Simulation summary

Fd-3m Mg2GeO4(110) on Fm-3m NaCl(100) was studied in r2SCAN+rVV10 with HSE06 band edges, where its valence band offset ΔEv (positive if lower in NaCl) equals 0.23 eV and its conduction band offset ΔEc (positive if lower in NaCl) equals -1.20 eV.
Within r2SCAN with HSE06 band edges, ScRh3 on diamond(001) (remark: this method failed its lab check) is found to have a Schottky barrier Φn of 4.20 eV and a Schottky barrier Φp of 1.10 eV.
Within r2SCAN+rVV10, cubic SrN2O6(100) grown on tetragonal Ba4Sb2O(001) is found to have an interfacial work of separation of 0.49 J/m², a shortest interatomic distance across the interface of 2.80 Å and an interface dipole potential step ΔV of 1.52 eV.
Within r2SCAN+rVV10 with HSE06 band edges, the mullite-type Bi2Al4O9(010)/cubic GaAs(110) interface is found to have a valence band offset ΔEv (positive if lower in GaAs) of -2.59 eV and a conduction band offset ΔEc (positive if lower in GaAs) of -0.03 eV.
substitutional N on the Si site at the C54-TiSi2(311)/Si(111) interface (1.3×10¹⁴ per cm²) was studied in r2SCAN meta-GGA (remark: another sort of site lies lower; the contact is strongly strained; an idealized interface; this method failed its lab check), where its energy change on moving the impurity from the main interface site to a substitutional site in the silicon interior equals 2.16 eV, its E(interstitial in Si interior) − E(main interface site) equals 1.97 eV, its substitutional dopant energy in the sixth silicon atomic layer from the interface, referenced to the primary interface site equals 2.09 eV, its energy difference ΔE (substitutional site in the 3rd Si atomic plane minus main interfacial site) equals 1.57 eV, its substitutional impurity energy in the second atomic plane of silicon, referenced to the principal interface site equals 0.19 eV and its ΔE vs. main interface site (Si site, atomic layer 1 of Si) equals 0.80 eV.
Within a dielectric-dependent hybrid + SOC, β-Al0.75In0.5Ga0.75O3/β-In0.25Ga1.75O3 on β-Al0.5Ga1.5O3(010) (remark: this method failed a lab check: barrier for holes) is found to have a valence band offset ΔEv (positive if lower in β-In0.25Ga1.75O3) of 0.106 eV.
Within a dielectric-dependent hybrid + SOC, β-Al0.5Ga1.5O3/β-Al1.5In0.5O3 on β-Ga2O3(001) (remark: this method failed a lab check: barrier for holes) is found to have a valence band offset ΔEv (positive if lower in β-Al1.5In0.5O3) of 0.323 eV.
CuAu(101) bonded to Nb2O5(110) (B-type pentoxide structure) was studied in r2SCAN+rVV10 (remark: this method failed a lab check: a work of adhesion's change between two substrates), where its interfacial work of separation equals 0.80 J/m², its work of adhesion (capped at twice the metal surface energy) equals 0.80 J/m² and its contact angle θ equals 115 °.